Computed values

Crystal  Symmetry  Case  Method  Remark  Lowest Γ-point phonon frequency excluding acoustic modes (imaginary reported as negative) [cm-1]
O3-VNaO$_2$  -  (001) plane strained biaxially by +1.5%  PBEsol  not the ground state  185.2
B$_2$NP  P$\bar{4}$m2, tetragonal  -  PW91  -  411.9
Rb$_3$NaH$_4$  Pmmm, orthorhombic  -  PET-OMat-S (machine-learned potential)  -  -243.3
In$_2$PAs  P$\bar{4}$m2, tetragonal  pressurized to 4 GPa  SevenNet-l3i5 (machine-learned potential)  -  58.55
FeMgO$_2$  P4/mmm, tetragonal  -  MACE-MPA-0 (machine-learned potential)  -  -252.4
In$_3$SbS$_4$  I$\bar{4}$2m, tetragonal  -  MACE-MPA-0 (machine-learned potential)  doubtful: it relaxed to a cell whose proportions differ from the given one's by over 8%  -57.66
β-AlLi  -  (001) plane strained biaxially by +0.75%  SevenNet-l3i5 (machine-learned potential)  -  226.5
In2Ga3AlN6  P3m1  -  PET-OMat-S (machine-learned potential)  -  65.64
GaAlCO  R3m, rhombohedral  pressurized to 20 GPa  r2SCAN  -  153.5
GaInSe$_2$  -  nanosheet, biaxially strained in plane by +1.5%  MACE-MPA-0 (machine-learned potential)  -  48.93
CuYKO$_3$  Imm2, orthorhombic  -  SevenNet-0 (machine-learned potential)  -  -171.2
Ni$_2$IrPtSi$_4$  Pm, monoclinic  -  MACE-MPA-0 (machine-learned potential)  -  88.69
rhombohedral BaTiO3  R3m  -  PET-OMat-S+D3(BJ) (machine-learned potential)  -  168.2
Ag$_3$Cl$_2$Br  Immm, orthorhombic  -  PET-OMat-S (machine-learned potential)  -  35.06
perovskite CaCsCl$_3$  -  +3% (110) biaxial strain, out-of-plane dimension fixed  r2SCAN+rVV10  -  38.90
CrCd$_2$Ge$_2$  Imm2, orthorhombic  -  PET-OMat-S (machine-learned potential)  -  -29.92